Calculated properties

cubic Nb6WAl [Pm-3], aluminum-site gallium, 1 out of 4 by PET-OMAD-S (machine-learned potential) => substitution energy -0.10 eV